Q: What does r2SCAN give for CaPtGe3 [I4mm]?
A: The formation energy is -0.59 eV/atom.

Q: What does r²SCAN+rVV10 give for orthorhombic LuBiO₃ (lutetium bismuth oxide) [Pnma, #62]?
A: The formation energy is -2.56 eV/atom.

Q: What does r2SCAN give for monoclinic Re-Ni-Ir compound ReNiIr [P2₁/m, #11]?
A: The formation energy is -0.16 eV/atom.

Task: estimate the r²SCAN+rVV10 result for K2Sn2O3 [I213].
Answer: formation energy -1.64 eV/atom

Task: estimate the r²SCAN+rVV10 result for RbHg2Br5 [P21/m].
Answer: formation energy -0.92 eV/atom

Task: estimate the r2SCAN result for rhombohedral Ba₂CrRuO₆ (barium chromium ruthenium oxide) [R3m, #160].
Answer: formation energy -2.39 eV/atom

Q: What does r²SCAN+rVV10 give for KAuS2 [P4/mbm]?
A: The formation energy is -0.69 eV/atom.

Q: What does r2SCAN give for monoclinic Th-Zn-Al compound Th₄ZnAl₃ [Pm, #6]?
A: The formation energy is -0.31 eV/atom.

Q: What does r2SCAN give for CaSO4 [Fmm2]?
A: The formation energy is -2.39 eV/atom.
Measurements on CaSO4 (Cmcm) find a formation enthalpy of -1432.7 kJ/mol (298 K).

Task: estimate the r2SCAN result for rutile platinic oxide (non-spin-polarized).
Answer: formation energy -0.59 eV/atom
Experimentally, PtO2 (phase not stated) has a formation enthalpy of -134 kJ/mol (298 K).

Task: estimate the PBE result for monoclinic disodium dithionate (Na₂S₂O₆) [C2/m, #12].
Answer: formation energy -1.56 eV/atom
Experimentally, Na2S2O6 (phase not stated) has a formation enthalpy of -399.9 kcal/mol (298 K).

Q: What does r²SCAN+rVV10 give for monoclinic Zn₂(Se₂)₂·11H₂O [P2₁, #4]?
A: The formation energy is -0.95 eV/atom.

Q: What does r2SCAN give for tetragonal MgMn₄BeAs₄ (magnesium manganese beryllium arsenide) [I-42m, #121]?
A: The formation energy is -0.39 eV/atom.

Task: estimate the r2SCAN result for orthorhombic CaC₂O₅ [Fdd2, #43].
Answer: formation energy -1.95 eV/atom

Q: What does r2SCAN give for monoclinic NaCoFeO₃ (sodium cobalt iron oxide) [Cc, #9]?
A: The formation energy is -1.55 eV/atom.

Q: What does r2SCAN give for tetragonal RbCuAlF₆ (rubidium copper aluminum fluoride) [P4mm, #99]?
A: The formation energy is -2.99 eV/atom.

Q: What does r2SCAN give for tetragonal Ru-Rh compound RuRh₈ [I4/mmm, #139]?
A: The formation energy is 0.01 eV/atom.

Task: estimate the r2SCAN result for monoclinic Fe₃OsSb₈ (iron osmium antimonide) [P2/m, #10].
Answer: formation energy 0.05 eV/atom

Q: What does PBE give for PuSc4 [Amm2]?
A: The formation energy is 0.01 eV/atom.

Q: What does r²SCAN+rVV10 give for rhombohedral Na₅AgSb₂ (sodium silver antimonide) [R-3m, #166]?
A: The formation energy is -0.46 eV/atom.

Q: What does optB86b-vdW give for RhO(OH) [Pmn21]?
A: The formation energy is -0.97 eV/atom.

Task: estimate the PBE result for hexagonal Ge₃O₃(BO₃)₂ [P-6m2, #187].
Answer: formation energy -1.76 eV/atom

Q: What does HSE06 give for rhombohedral Li₂SrCaF₆ (lithium strontium calcium fluoride) [R32, #155]?
A: The formation energy is -3.59 eV/atom.

Task: estimate the r2SCAN result for tetragonal LaTbNi₄Sb₄ (lanthanum terbium nickel antimonide) [P4mm, #99].
Answer: formation energy -0.67 eV/atom